Computed values

Task: estimate the GGA-PBEsol result for CaPdO3 [R-3] (remark: doubtful).
Answer: mean electron effective mass 4.33 m_e

Task: estimate the r²SCAN result for BaSrZr2O6 [R3].
Answer: mean electron effective mass 0.53 m_e

Q: What does vdW-DF3-opt1 give for ordered Mg0.5Zn0.5Se [R3m]?
A: The mean electron effective mass is 0.12 m_e.

Task: estimate the LDA result for MgZn4S4Te [P1].
Answer: mean electron effective mass 0.15 m_e

Task: estimate the HISS result for BaSrTe2O6 [R-3].
Answer: mean electron effective mass 1.56 m_e

Task: estimate the SCAN+rVV10 result for Cs2CdSe2 [Ibam].
Answer: mean electron effective mass 0.27 m_e

Q: What does r²SCAN give for BaPbZr2O6 [Imm2]?
A: The mean electron effective mass is 0.61 m_e.

Task: estimate the rVV10 result for GaBrI2 [Cm].
Answer: mean electron effective mass 0.43 m_e

Task: estimate the HSE result for Sr4ZnS5 [I4/mmm].
Answer: mean electron effective mass 0.35 m_e

Q: What does r²SCAN give for LuAl2N3 [Imm2]?
A: The mean electron effective mass is 0.49 m_e.

Task: estimate the WC result for Na3AgCl3Br [Pm-3m].
Answer: mean electron effective mass 0.33 m_e

Q: What does GGA-PBEsol give for Lu2GaAl2N5 [I-4m2]?
A: The mean electron effective mass is 0.27 m_e.